Calculated properties

Q: What does DFT (r2SCAN) give for RhGaAl2 (Cmcm)?
A: The permittivity at 633 nm (ε1) is 4.7 and the permittivity at 633 nm (ε2) is 23.